Computed values

Cs2PbCl2At2 (I4/mmm), under an applied pressure of 1.5 GPa | HISS | calculated band gap: 3.09 eV
Sr4Sb2O (I4mm) | SevenNet-0+D3(BJ) (machine-learned potential) (remark: doubtful) | elastic constant C44: 13.44 GPa | VRH Poisson's ratio: 0.310 | longitudinal acoustic velocity (polycrystalline average): 3.838 km s⁻¹ | polycrystalline transverse sound velocity: 2.015 km s⁻¹ | Debye characteristic temperature from elastic data: 216.7 K
ordered Ga0.25Al0.75Sb0.75As0.25 (Pmm2), (100) in-plane biaxial strain of -1.5% | HSE06 hybrid DFT | first-shell As bond distance (max.): 2.532 angstrom | lattice strain Δd/d0 of the (100) planes: 0.939 %
BaLa2O2 (I4/mmm), cell parameters taken from BaY2O2 | GGA-PBEsol | ρ × λ parallel to the c axis: 28.93 10⁻¹⁶ Ω m²